Crystal; Space group; Functional; Cell volume per atom [A^3/atom]
La2ZnS4; P21/m; r2SCAN meta-GGA; 24